Relaxed structures from a DFT study of Zn on Zr's site in HfZrO4 (P21)

They can include metastable forms and reference structures, such as a clean host or a free molecule. Learned potentials proposed many of the starting structures, and made any amorphous part.

A periodic cell (Hf16O64ZnZr15, charge -2), relaxed in HSE06 with forces of up to 0.14 eV/Å left:
96
Lattice="-0.0046 0 10.5321 10.0993 0 5.2652 -0.0023 10.1551 5.266" pbc="T T T"
O 2.192 0.575 1.907
Zn 1.331 2.41 2.451
O 2.884 3.277 3.374
O 5.235 1.273 3.847
O 0.183 6.391 3.835
O 0.192 1.312 3.875
O 0.043 3.925 4.176
O 7.892 0.74 4.546
O 2.883 0.71 4.568
O 2.853 5.812 4.566
Hf 3.839 2.542 5.063
Hf 6.225 0.005 5.439
Hf 1.157 0.051 5.406
Hf 1.159 5.076 5.429
O 2.167 8.296 5.941
O 2.172 3.27 5.981
O 7.215 3.259 5.966
O 9.872 1.221 6.447
O 4.85 1.268 6.473
O 4.861 6.347 6.462
O 4.857 3.815 6.683
O 2.159 0.725 7.186
O 7.217 0.719 7.189
O 2.161 5.79 7.205
O 7.219 5.787 7.192
Zr 6.219 2.538 7.728
Zr 1.183 7.622 7.725
Zr 6.242 7.604 7.733
Zr 1.178 2.557 7.752
Zr 3.857 0.014 8.059
Zr 8.964 0.064 8.055
Zr 8.958 5.042 8.054
Zr 3.851 5.081 8.071
Zr 3.861 10.148 8.06
O 2.887 3.253 8.596
O 7.884 3.254 8.607
O 2.889 8.3 8.594
O 7.92 8.358 8.596
O 0.173 1.292 9.128
O 5.229 1.263 9.113
O 5.215 6.346 9.098
O 0.164 6.364 9.112
O 0.201 3.82 9.328
O 5.223 3.814 9.339
O 0.192 8.908 9.309
O 5.235 8.877 9.336
O 7.906 0.728 9.816
O 2.845 0.753 9.814
O 2.847 5.811 9.827
O 7.879 5.86 9.814
Hf 8.937 2.549 10.347
Hf 8.916 7.62 10.35
Hf 3.853 2.548 10.385
Hf 3.856 7.605 10.368
Hf 1.168 0.008 10.725
Hf 6.227 0 10.693
Hf 6.234 5.078 10.699
Hf 1.173 5.042 10.757
O 2.241 3.332 11.236
O 2.181 8.38 11.222
O 7.233 8.353 11.233
O 7.254 3.289 11.251
O 4.862 1.272 11.734
O 4.875 6.347 11.713
O 9.9 6.346 11.729
O 9.898 1.294 11.759
O 9.912 8.871 11.947
O 4.9 3.809 11.964
O 9.928 3.815 12.001
O 4.865 8.885 11.958
O 7.218 0.725 12.444
O 7.228 5.802 12.461
O 2.181 5.862 12.456
Zr 6.244 2.549 13.012
Zr 6.233 7.615 13.001
Zr 1.164 7.657 12.981
Zr 8.91 0.032 13.342
Zr 3.81 5.024 13.331
Zr 8.921 5.083 13.338
O 7.928 3.269 13.893
O 7.923 8.344 13.866
O 2.865 8.358 13.869
O 5.205 6.34 14.364
O 5.245 3.805 14.598
O 0.17 8.915 14.579
O 5.229 8.885 14.591
O 7.896 5.827 15.094
Hf 3.861 7.603 15.612
Hf 8.923 7.633 15.612
Hf 8.954 2.556 15.681
Hf 6.223 5.069 15.971
O 7.233 8.347 16.497
O 9.912 6.384 17.007
O 9.854 3.842 17.164
O 4.871 8.877 17.21
O 9.903 8.922 17.192

A periodic cell (Hf16O64ZnZr15, charge -1, net moment 1 μB), relaxed in HSE06 with forces of up to 0.12 eV/Å left:
96
Lattice="-0.0046 0 10.5321 10.0993 0 5.2652 -0.0023 10.1551 5.266" pbc="T T T"
O 2.192 0.574 1.908
Zn 1.181 2.373 2.376
O 2.735 3.277 3.358
O 5.227 1.287 3.844
O 0.193 6.394 3.844
O 0.179 1.312 3.876
O 0.049 3.93 4.173
O 7.899 0.74 4.541
O 2.868 5.783 4.538
O 2.895 0.713 4.565
Hf 3.911 2.495 5.146
Hf 1.166 0.054 5.401
Hf 1.153 5.104 5.428
O 2.196 3.278 5.872
O 2.166 8.287 5.939
O 7.203 3.248 5.96
O 9.867 1.22 6.439
O 4.869 1.252 6.479
O 4.859 6.332 6.464
O 4.866 3.796 6.71
O 2.176 0.743 7.174
O 7.222 0.712 7.192
O 2.164 5.782 7.198
O 7.219 5.781 7.192
Zr 1.17 2.55 7.747
Zr 1.18 7.62 7.729
Zr 6.247 7.6 7.733
Zr 6.236 2.53 7.752
Zr 8.961 0.054 8.061
Zr 3.852 5.084 8.08
Zr 8.96 5.051 8.057
Zr 3.86 10.137 8.058
O 2.873 3.253 8.584
O 7.89 3.263 8.611
O 2.893 8.293 8.595
O 7.924 8.358 8.597
O 0.174 1.3 9.114
O 5.22 1.26 9.108
O 5.219 6.348 9.11
O 0.165 6.365 9.115
O 0.195 3.819 9.331
O 0.2 8.908 9.31
O 5.242 8.881 9.333
O 5.216 3.81 9.362
O 2.843 0.742 9.811
O 7.9 0.741 9.813
O 2.849 5.807 9.832
O 7.881 5.863 9.815
Hf 8.928 7.628 10.347
Hf 3.851 2.534 10.379
Hf 8.937 2.553 10.351
Hf 3.857 7.614 10.361
Hf 1.17 0 10.72
Hf 6.246 5.083 10.697
Hf 6.245 10.144 10.702
Hf 1.176 5.037 10.758
O 2.19 8.388 11.227
O 7.243 8.354 11.235
O 2.238 3.31 11.263
O 7.244 3.299 11.254
O 4.862 1.269 11.73
O 4.871 6.352 11.73
O 9.892 6.353 11.738
O 9.903 1.296 11.754
O 9.915 8.874 11.943
O 4.858 3.804 12.004
O 9.947 3.82 11.998
O 4.876 8.884 11.958
O 7.218 0.734 12.446
O 7.222 5.807 12.464
O 2.194 5.861 12.451
Zr 6.242 2.547 13.009
Zr 6.259 7.639 13.004
Zr 1.169 7.66 12.978
Zr 8.912 0.028 13.331
Zr 8.92 5.089 13.344
Zr 3.884 5.155 13.303
Zr 3.853 10.152 13.332
O 7.909 3.284 13.897
O 2.879 8.337 13.871
O 7.935 8.35 13.876
O 5.231 6.364 14.373
O 5.164 3.816 14.604
O 0.178 8.918 14.57
O 5.233 8.887 14.596
O 7.896 5.825 15.1
Hf 3.872 7.608 15.631
Hf 8.931 7.63 15.621
Hf 8.943 2.558 15.668
Hf 6.229 5.058 15.98
Hf 6.228 10.153 15.961
O 7.24 8.351 16.503
O 9.922 6.378 17.014
O 9.849 3.836 17.169
O 4.87 8.869 17.209
O 9.91 8.921 17.188

A periodic cell (Hf16O64ZnZr15, charge +2), relaxed in DD-RSH-CAM with forces of up to 0.19 eV/Å left:
96
Lattice="-0.0046 0 10.5321 10.0993 0 5.2652 -0.0023 10.1551 5.266" pbc="T T T"
O 2.357 0.966 1.846
Zn 0.646 2.613 2.651
O 0.156 6.38 3.815
O 0.127 1.251 3.927
O 5.274 1.26 3.859
O 0.061 3.896 4.176
O 2.883 0.742 4.528
O 7.934 0.755 4.551
Hf 3.91 2.423 5.194
Hf 1.171 0.032 5.419
Hf 1.157 5.095 5.434
O 2.234 3.312 5.925
O 7.23 3.28 5.949
O 2.246 8.484 6.029
O 4.869 6.31 6.434
O 4.917 1.24 6.47
O 9.926 1.27 6.458
O 4.867 3.769 6.711
O 2.214 5.871 7.149
O 7.258 0.743 7.178
O 2.246 0.812 7.151
O 7.218 5.772 7.154
Zr 6.294 2.547 7.711
Zr 1.191 2.558 7.742
Zr 1.193 7.647 7.721
Zr 6.272 7.548 7.753
Zr 8.939 0.028 8.074
Zr 3.851 5.074 8.067
Zr 8.921 5.081 8.056
Zr 4.008 10.091 8.131
O 7.969 3.256 8.575
O 2.852 8.415 8.637
O 7.905 8.383 8.622
O 2.814 3.33 8.809
O 0.184 1.303 9.101
O 5.223 1.254 9.08
O 5.171 6.334 9.101
O 0.129 6.381 9.094
O 0.179 3.836 9.341
O 5.301 3.795 9.28
O 0.181 8.895 9.329
O 5.234 8.871 9.374
O 2.832 0.793 9.809
O 7.867 0.769 9.818
O 2.79 5.857 9.793
O 7.854 5.875 9.766
Hf 4.066 2.436 10.267
Hf 8.915 7.615 10.347
Hf 8.906 2.527 10.412
Hf 3.832 7.61 10.372
Hf 1.123 0.017 10.648
Hf 1.019 5.246 10.628
Hf 6.227 5.09 10.677
Hf 6.303 10.126 10.721
O 7.233 3.329 11.256
O 2.203 8.395 11.27
O 7.27 8.361 11.272
O 4.954 1.217 11.724
O 4.848 6.343 11.729
O 9.915 6.372 11.724
O 9.948 1.305 11.767
O 4.806 3.796 11.88
O 9.951 3.823 12.011
O 4.892 8.87 11.991
O 9.962 8.913 11.962
O 2.607 2.306 12.057
O 7.274 0.789 12.445
O 2.158 5.795 12.352
O 7.215 5.829 12.421
Zr 6.229 2.538 12.98
Zr 1.165 7.638 12.991
Zr 6.239 7.621 13.02
Zr 3.867 5.153 13.233
Zr 8.916 0.022 13.321
O 2.646 3.056 13.254
Zr 8.87 5.08 13.314
Zr 3.843 10.103 13.327
O 7.855 3.32 13.903
O 2.833 8.355 13.901
O 7.88 8.41 13.902
O 5.201 6.339 14.343
O 5.002 3.791 14.565
O 0.171 8.912 14.598
O 5.188 8.871 14.649
O 2.804 5.802 14.992
O 7.862 5.86 15.062
Hf 8.939 2.548 15.64
Hf 3.845 7.585 15.647
Hf 8.884 7.664 15.602
Hf 6.194 5.046 15.934
Hf 6.273 10.087 15.981
O 7.268 8.368 16.557
O 9.874 6.437 16.984
O 9.984 3.898 17.128
O 9.945 8.935 17.224
O 4.92 8.83 17.282

A periodic cell (Hf16O64ZnZr15, charge +1, net moment 1 μB), relaxed in DD-RSH-CAM with forces of up to 0.12 eV/Å left:
96
Lattice="-0.0046 0 10.5321 10.0993 0 5.2652 -0.0023 10.1551 5.266" pbc="T T T"
Zn 1.015 2.701 2.663
O 2.815 3.31 3.312
O 0.165 6.378 3.843
O 5.271 1.249 3.872
O 0.166 1.288 3.854
O 0.054 3.896 4.195
O 2.823 0.727 4.393
O 7.935 0.726 4.566
O 2.819 5.899 4.555
Hf 3.832 2.509 5.049
Hf 1.153 0.038 5.415
Hf 6.262 0.004 5.471
Hf 1.166 5.091 5.454
O 2.213 3.312 5.988
O 7.227 3.262 5.986
O 2.279 8.569 6.081
O 4.854 1.255 6.449
O 4.905 6.311 6.447
O 10.027 1.284 6.454
O 4.867 3.798 6.704
O 2.259 9.743 6.906
O 2.207 0.774 7.128
O 7.265 0.758 7.174
O 7.244 5.784 7.177
O 2.202 5.892 7.177
Zr 6.227 2.545 7.724
Zr 1.195 2.558 7.731
Zr 6.277 7.528 7.751
Zr 1.148 7.642 7.803
Zr 8.964 0.042 8.045
Zr 3.837 5.078 8.069
Zr 8.932 5.056 8.087
Zr 4.018 10.006 8.171
O 7.888 3.27 8.618
O 7.9 8.367 8.61
O 2.847 3.296 8.673
O 2.927 8.198 8.669
O 5.191 1.245 9.109
O 0.122 1.299 9.055
O 5.199 6.318 9.108
O 0.173 6.354 9.127
O 5.255 3.791 9.319
O 0.199 8.897 9.312
O 0.197 3.798 9.388
O 5.237 8.862 9.37
O 7.884 0.733 9.809
O 2.76 0.828 9.807
O 7.857 5.866 9.809
O 2.835 5.766 9.859
Hf 3.969 2.492 10.323
Hf 8.899 2.523 10.364
Hf 3.841 7.543 10.415
Hf 8.899 7.607 10.365
Hf 1.021 0.064 10.526
Hf 1.095 5.13 10.731
Hf 6.227 5.063 10.702
O 2.217 3.216 11.308
O 7.239 3.288 11.282
O 2.211 8.402 11.28
O 7.232 8.354 11.254
O 9.912 1.294 11.732
O 4.893 6.314 11.745
O 9.935 6.372 11.747
O 4.813 1.206 11.767
O 4.839 3.774 11.936
O 9.903 8.882 11.899
O 9.951 3.829 12.036
O 4.878 8.87 11.997
O 7.206 0.761 12.443
O 2.179 5.839 12.433
O 7.251 5.809 12.447
Zr 6.22 2.549 13.018
Zr 1.167 7.635 12.99
Zr 6.264 7.607 12.995
Zr 8.865 0.008 13.29
Zr 3.804 5.031 13.346
Zr 8.898 5.068 13.347
Zr 3.838 10.134 13.313
O 7.886 3.298 13.922
O 7.935 8.367 13.873
O 2.822 8.396 13.964
O 5.218 6.342 14.379
O 5.182 3.792 14.6
O 0.143 8.892 14.551
O 5.25 8.873 14.598
O 7.893 5.844 15.093
Hf 4 7.557 15.588
Hf 8.899 7.639 15.621
Hf 8.931 2.553 15.684
Hf 6.235 5.027 15.969
Hf 6.238 10.126 15.978
O 7.263 8.377 16.53
O 9.914 6.415 17.003
O 9.88 3.873 17.206
O 4.915 8.807 17.235
O 9.929 8.928 17.197

A periodic cell (Hf16O64ZnZr15), relaxed in DD-RSH-CAM:
96
Lattice="-0.0046 0 10.5321 10.0993 0 5.2652 -0.0023 10.1551 5.266" pbc="T T T"
O 2.199 0.556 1.89
Zn 0.914 2.353 2.505
O 0.176 6.377 3.821
O 0.124 1.247 3.907
O 5.237 1.268 3.877
O 0.081 3.881 4.171
O 2.834 0.836 4.511
O 7.902 0.755 4.544
Hf 3.935 2.427 5.263
Hf 1.167 0.04 5.417
Hf 1.174 5.083 5.425
O 2.234 3.302 5.901
O 7.203 3.245 5.965
O 2.177 8.272 5.952
O 9.879 1.222 6.449
O 4.869 6.3 6.442
O 4.914 1.214 6.508
O 4.885 3.758 6.761
O 7.25 0.717 7.192
O 2.246 0.813 7.152
O 2.202 5.805 7.176
O 7.227 5.775 7.168
Zr 1.193 7.612 7.732
Zr 1.191 2.543 7.763
Zr 6.288 2.511 7.763
Zr 6.243 7.574 7.755
Zr 8.937 0.001 8.074
Zr 8.954 5.044 8.066
Zr 3.851 5.072 8.091
Zr 3.842 10.138 8.068
O 7.926 3.264 8.614
O 2.857 8.344 8.633
O 7.891 8.376 8.63
O 2.843 3.299 8.715
O 5.222 1.249 9.117
O 0.17 1.298 9.108
O 0.15 6.349 9.117
O 5.2 6.326 9.102
O 0.178 8.88 9.347
O 0.193 3.812 9.364
O 5.263 3.786 9.354
O 5.21 8.864 9.376
O 7.867 0.749 9.823
O 2.838 0.787 9.812
O 2.807 5.854 9.794
O 7.888 5.857 9.791
Hf 3.98 2.485 10.345
Hf 8.935 2.528 10.386
Hf 3.835 7.605 10.373
Hf 8.936 7.605 10.359
Hf 1.105 5.141 10.723
Hf 6.272 5.064 10.704
Hf 6.269 10.106 10.701
O 7.293 3.309 11.277
O 7.272 8.356 11.264
O 2.225 8.467 11.26
O 2.423 3.48 11.409
O 4.89 1.253 11.746
O 4.883 6.337 11.719
O 9.917 6.338 11.731
O 9.939 1.289 11.764
O 4.965 3.814 11.976
O 9.971 3.808 12.027
O 4.899 8.863 12.001
O 9.932 8.86 11.973
O 7.252 5.833 12.444
O 2.215 5.984 12.36
O 7.246 0.757 12.454
O 2.56 3.396 12.842
Zr 6.239 2.517 13.027
Zr 6.255 7.618 13.019
Zr 1.167 7.669 12.999
Zr 3.871 5.162 13.209
Zr 8.909 5.075 13.336
Zr 8.917 0.013 13.35
Zr 3.854 10.12 13.351
O 7.853 3.329 13.933
O 2.849 8.376 13.903
O 7.902 8.369 13.907
O 5.225 6.332 14.347
O 4.951 3.788 14.611
O 0.158 8.908 14.602
O 5.21 8.868 14.637
O 2.83 5.777 14.988
O 7.872 5.838 15.088
Hf 3.86 7.563 15.631
Hf 8.901 7.627 15.63
Hf 8.943 2.544 15.667
Hf 6.212 5.031 15.966
Hf 1.191 10.139 16.008
Hf 6.24 10.111 15.992
O 7.251 8.36 16.544
O 9.911 6.397 17.005
O 9.897 3.843 17.164
O 9.925 8.923 17.222
O 4.877 8.846 17.257

A periodic cell (Hf16O64ZnZr15, charge -2), relaxed in DD-RSH-CAM with forces of up to 0.20 eV/Å left:
96
Lattice="-0.0046 0 10.5321 10.0993 0 5.2652 -0.0023 10.1551 5.266" pbc="T T T"
O 2.219 0.604 1.887
Zn 1.328 2.399 2.45
O 2.861 3.299 3.395
O 5.216 1.265 3.823
O 0.164 6.382 3.811
O 0.172 1.301 3.859
O 0.017 3.928 4.201
O 7.874 0.763 4.529
O 2.833 5.832 4.55
O 2.865 0.727 4.552
Hf 3.833 2.529 5.064
Hf 1.16 0.037 5.405
Hf 1.165 5.061 5.43
O 2.191 3.29 6
O 7.233 3.278 5.984
O 2.187 8.314 5.958
O 9.886 1.205 6.427
O 4.88 6.34 6.44
O 4.869 1.261 6.45
O 4.875 3.808 6.708
O 2.183 0.75 7.169
O 7.24 0.743 7.173
O 2.186 5.814 7.188
O 7.241 5.811 7.174
Zr 6.224 2.523 7.729
Zr 1.187 7.607 7.727
Zr 6.247 7.59 7.735
Zr 1.181 2.541 7.755
Zr 8.953 5.028 8.049
Zr 3.854 0 8.055
Zr 8.964 0.053 8.055
Zr 3.848 5.067 8.07
Zr 3.856 10.135 8.055
O 2.864 3.277 8.612
O 7.859 3.281 8.623
O 2.865 8.325 8.61
O 7.896 8.381 8.613
O 0.155 1.283 9.105
O 5.212 1.254 9.087
O 5.197 6.339 9.074
O 0.144 6.357 9.086
O 0.182 3.812 9.35
O 0.173 8.899 9.331
O 5.205 3.807 9.36
O 5.215 8.87 9.358
O 7.884 0.747 9.798
O 2.827 0.774 9.794
O 2.828 5.83 9.81
O 7.858 5.88 9.798
Hf 8.93 2.531 10.347
Hf 3.852 2.533 10.384
Hf 3.848 7.591 10.368
Hf 8.912 7.606 10.352
Hf 6.239 5.063 10.698
Hf 6.229 10.147 10.701
Hf 1.178 5.025 10.757
O 2.199 8.4 11.239
O 7.252 8.373 11.249
O 7.274 3.308 11.27
O 2.27 3.353 11.252
O 4.884 1.265 11.712
O 9.916 1.286 11.74
O 4.895 6.342 11.689
O 9.919 6.338 11.707
O 4.917 3.802 11.989
O 9.947 3.807 12.025
O 4.883 8.878 11.981
O 9.931 8.862 11.971
O 7.242 0.749 12.428
O 7.252 5.826 12.445
O 2.206 5.882 12.44
Zr 6.248 2.535 13.015
Zr 1.168 7.64 12.982
Zr 6.238 7.602 13.003
Zr 8.907 0.017 13.342
Zr 3.804 5.006 13.332
Zr 8.917 5.068 13.336
O 7.905 3.293 13.911
O 2.841 8.381 13.884
O 7.901 8.369 13.88
O 5.187 6.333 14.339
O 5.228 3.797 14.62
O 0.152 8.905 14.601
O 5.21 8.878 14.612
O 7.876 5.847 15.076
Hf 3.856 7.589 15.613
Hf 8.918 7.619 15.612
Hf 8.953 2.541 15.687
Hf 6.228 5.054 15.969
Hf 1.174 10.149 15.993
Hf 6.229 10.141 15.958
O 7.252 8.367 16.514
O 9.932 6.378 16.983
O 9.869 3.836 17.185
O 4.889 8.869 17.234
O 9.921 8.914 17.217

A periodic cell (Hf16O64ZnZr15, charge -1, net moment 1 μB), relaxed in DD-RSH-CAM with forces of up to 0.13 eV/Å left:
96
Lattice="-0.0046 0 10.5321 10.0993 0 5.2652 -0.0023 10.1551 5.266" pbc="T T T"
O 2.217 0.601 1.883
Zn 1.163 2.353 2.354
O 2.731 3.282 3.35
O 5.209 1.283 3.826
O 0.176 6.387 3.822
O 0.157 1.298 3.855
O 0.034 3.927 4.192
O 7.878 0.761 4.524
O 2.854 5.797 4.519
O 2.875 0.733 4.552
Hf 3.901 2.483 5.153
Hf 1.169 0.04 5.401
Hf 1.16 5.089 5.428
O 2.209 3.296 5.893
O 7.22 3.264 5.98
O 2.185 8.302 5.957
O 9.874 1.199 6.414
O 4.879 6.325 6.443
O 4.888 1.246 6.46
O 4.884 3.784 6.737
O 7.244 0.736 7.176
O 2.204 0.77 7.156
O 2.187 5.808 7.182
O 7.243 5.805 7.177
Zr 1.174 2.536 7.748
Zr 1.181 7.605 7.736
Zr 6.251 7.587 7.738
Zr 6.242 2.515 7.759
Zr 8.957 0.037 8.059
Zr 8.961 5.038 8.056
Zr 3.851 5.071 8.078
Zr 3.855 10.131 8.059
O 2.853 3.277 8.598
O 7.87 3.289 8.627
O 2.868 8.322 8.611
O 7.901 8.382 8.616
O 0.157 1.291 9.091
O 5.203 1.252 9.086
O 5.203 6.341 9.089
O 0.142 6.357 9.09
O 0.182 8.899 9.332
O 0.176 3.813 9.351
O 5.199 3.805 9.384
O 5.222 8.874 9.357
O 2.825 0.761 9.79
O 7.877 0.764 9.795
O 2.831 5.827 9.813
O 7.861 5.88 9.8
Hf 8.926 7.612 10.349
Hf 3.844 2.522 10.381
Hf 8.933 2.539 10.354
Hf 3.849 7.603 10.362
Hf 6.251 5.067 10.697
Hf 6.25 10.13 10.698
Hf 1.185 5.019 10.758
O 2.209 8.409 11.246
O 2.259 3.328 11.266
O 7.264 3.316 11.272
O 7.265 8.374 11.252
O 4.881 1.265 11.711
O 9.922 1.288 11.733
O 4.886 6.343 11.715
O 9.911 6.345 11.718
O 4.877 3.8 12.029
O 9.965 3.817 12.021
O 4.895 8.876 11.982
O 9.935 8.863 11.966
O 7.24 0.758 12.431
O 7.242 5.833 12.449
O 2.221 5.881 12.436
Zr 6.243 2.534 13.014
Zr 1.172 7.644 12.981
Zr 6.267 7.632 13.007
Zr 8.91 0.016 13.328
Zr 3.89 5.149 13.299
Zr 8.912 5.077 13.34
Zr 3.851 10.137 13.329
O 7.882 3.311 13.914
O 2.857 8.358 13.887
O 7.912 8.375 13.894
O 5.217 6.362 14.347
O 5.143 3.815 14.631
O 0.159 8.909 14.59
O 5.213 8.882 14.621
O 7.876 5.844 15.086
Hf 3.867 7.592 15.633
Hf 8.927 7.615 15.624
Hf 8.935 2.544 15.666
Hf 6.234 5.043 15.98
Hf 1.177 10.136 15.984
Hf 6.232 10.142 15.961
O 7.259 8.371 16.521
O 9.945 6.37 16.993
O 9.858 3.825 17.182
O 4.884 8.862 17.235
O 9.926 8.912 17.212
